compound	method	remark	mean electron mass [m_e]
post-aragonite SrCO₃	revTPSS	doubtful	1.86